(001) Ba2VO4 surface (space group No. 139), film thickness 13.3 Å / GGA-PBEsol / electronic DOS in a window of about ±0.2 eV centered on the Fermi energy 0.430 states/eV per atom / spin polarization P close to the Fermi level 83.43 % / maximum site-projected spin moment 0.527 μB
ZrTe5 (space group No. 63), Co at the Zr position (Co_Zr), on 1 of 6 sublattice sites / HISS / total spin magnetic moment of the cell 3 μB / maximum site-projected spin moment 2.464 μB
In4N2PAs (space group No. 156), Si at the P position (Si_P), on 1 of 4 sublattice sites / SOGGA11 (remark: doubtful: it includes the strain energy of another functional's geometry) / substitution energy 1.4 eV
Cr4AgZnTe8 (space group No. 216) / HSE (remark: doubtful: it includes the strain energy of another functional's geometry) / E_f -0.5 eV per atom
TaRuRhGe, (100)-oriented film, ~8 Å thick, outermost Rh replaced by Pt / GGA-PBEsol / E_vac − E_F 4.8 eV
ZrTiO4 (space group P-421m), (100) surface, 9.4 Å film / GGA-PBEsol / surface energy per unit area 0.9 J m-2
Cr5Ir4 (space group No. 139) / r²SCAN / electronic DOS in a window of about ±0.4 eV centered on the Fermi energy 1.165 states/eV per atom
ZrNbVGe6 (space group No. 3) / GGA-PBEsol / mean atomic volume 16 Å³ per atom
K5RbAu2Br4 (space group No. 5) / r²SCAN / θ_D^el 141.5 K
Mg2Rh6C (space group No. 225), B at the C position (B_C), on 1 of 4 sublattice sites / r2SCAN-L / electronic DOS in a window of about ±0.4 eV centered on the Fermi energy 0.778 states/eV per atom
A15 Ta3Sn, La at the Ta position (La_Ta), on 1 of 24 sublattice sites / rMS-RPBEl (remark: doubtful: it includes the strain energy of another functional's geometry) / substitution energy 2.2 eV
BaZrO3 (space group No. 140), Mg at the Zr position (Mg_Zr), on 1 of 8 sublattice sites / MACE-MPA-0+D3(BJ) (machine-learned potential) / substitution energy 6.1 eV
Co3Pd2Ni3 (space group R3m), (11-20) surface, 6.4 Å film / GGA-PBEsol / calculated band gap E_g 0.0 eV
Sr2SbBr (space group R-3m), neutral Br vacancy, 28-atom cell / GGA-PBEsol (remark: doubtful: a missing or small moment may come from starting with too little spin, or none) / calculated max. energy gap near E_F 0.598 eV
HfLi4Hg (space group No. 12) / HISS / mean atomic volume 19 Å³ per atom
(311) Cu3Au-type VIr3 surface, film thickness 5.7 Å / r²SCAN / surface energy per unit area 3.4 J m-2